beta-gallium sesquioxide in C2/m, monoclinic, C at the O position (CO), charge +3, spin 1/2, on the O site with 3 Ga at a mean 1.91 Å, about C1 symmetry, nucleus: Ga with 4 O at 1.79 to 1.95 Å, 2.59 Å from the atom with the most spin; HSE06 (remark: this charge is never the stable one); ⁶⁹Ga nuclear quadrupole coupling eQV_zz/h 40.1 MHz; electric field gradient asymmetry parameter 0.47; local spin population from Voronoi analysis 0.017 electrons; spin-up minus spin-down s occupation in the atom's PAW sphere 0.005 electrons; site-projected net spin of p character (PAW sphere) 0.007 electrons; atomic d spin population ρd (PAW sphere) 0.005 electrons
indium gallium zinc oxide in P2/m, monoclinic, Ga–O defect pair (Ga_Zn–O_i), Ga and Zn ordered in rows, charge 0, spin 1/2, about C1 symmetry, nucleus: Ga with 5 O at 1.88 to 1.92 Å, part of the defect, 1.88 Å from the atom with the most spin; r2SCAN on HSE06 geometries (remark: this charge is never the stable one); ⁶⁹Ga nuclear quadrupole coupling eQV_zz/h 23.7 MHz; local spin population from Voronoi analysis -0.008 electrons
wurtzite GaN in P63mc, Al on Ga's site next to interstitial N, charge +2, spin 1/2, about C1 symmetry, nucleus: Ga with 4 N at 1.89 to 2.06 Å, 2.84 Å from the atom with the most spin; HSE06; ⁶⁹Ga nuclear quadrupole coupling eQV_zz/h 67.2 MHz; electric field gradient asymmetry parameter 0.03; local spin population from Voronoi analysis 0.039 electrons; spin-up minus spin-down s occupation in the atom's PAW sphere 0.005 electrons; site-projected net spin of p character (PAW sphere) 0.033 electrons; atomic d spin population ρd (PAW sphere) 0.009 electrons